First-principles data

rock-salt hafnium(IV) carbide [No. 225] was studied in AM05, where its average volume per atom equals 12.2 Å³/atom.
CoMgO2 [No. 8] (under biaxial strain of +0.5% in the (100) plane) was studied in MACE-MPA-0 (machine-learned potential), where its average volume per atom equals 12.3 Å³/atom.
TaSi3C4 [No. 156] was studied in LDA, where its density of states within about 0.2 eV of the Fermi energy equals 0.365 states/eV per atom.
Within PBEsol, rutile-type tungsten(IV) oxide (under biaxial strain of -1.2% in the (001) plane) is found to have an ε⊥ (normal to the (001) plane) of 0.834 %.